{"compound": "SrSnWO₆", "space_group": "P312, trigonal", "method": "DFT-r2SCAN", "minimum optical phonon frequency ω_min at the Γ point (imaginary modes negative) [1/cm]": 75.62, "mean electronic dielectric constant ε∞": 3.850, "static refractive index n(0) averaged over directions": 1.962, "birefringence Δn (ne − no)": -0.295}
{"compound": "Li₂MgZrSe₄", "space_group": "P2/m, monoclinic", "method": "PET-OMAD-S+D3(BJ) (machine-learned potential)", "minimum optical phonon frequency ω_min at the Γ point (imaginary modes negative) [1/cm]": 64.81}
{"compound": "NiSi₂", "space_group": "P4/mmm, tetragonal", "method": "PET-OMat-S (machine-learned potential)", "minimum optical phonon frequency ω_min at the Γ point (imaginary modes negative) [1/cm]": 169.6}
{"compound": "SrAg₂Zn", "space_group": "R3̄m, rhombohedral", "method": "DFT-PBEsol", "minimum optical phonon frequency ω_min at the Γ point (imaginary modes negative) [1/cm]": 61.38, "e-ph resistivity at room temperature (I ∥ ab) [μΩ-cm]": 8.461, "c-axis resistivity due to electron-phonon scattering at room temperature [μΩ-cm]": 30.97, "electron-phonon interaction constant lambda": 0.395, "electronic mean free path at room temperature [nm]": 11.37}